Q: What does RPBE give for an isolated gold adatom on the (111) surface of nickel subjected to 1.5% tensile biaxial strain?
A: The d(ad–Ni), shortest, most stable site is 2.57 Å, the adsorption height at the most stable site, measured from the clean surface's topmost atom is 2.09 Å, the Bader charge at the most stable site is -0.29 e, the magnitude of the adatom's Hirshfeld magnetic moment (spin only) at the lowest-energy site is 0.06 μ_B and the E(hcp) − E(fcc) is 0.030 eV.